When S1 Se1 Y1 [P4/nmm, #129] is calculated with r2SCAN, for the best-conducting or the mean polarisation, the lowest plasmon energy for the most conductive or the average polarisation is 2.54 eV.